DFT results

When F in an interstitial position (F_i) in wurtzite cadmium sulfide in P63mc, no. 186 is calculated with DD-RSH-CAM, the r_min(F–S), charge state q = +1 is 1.61 angstrom and the r_min(F–Cd), charge state q = -1 is 2.31 angstrom.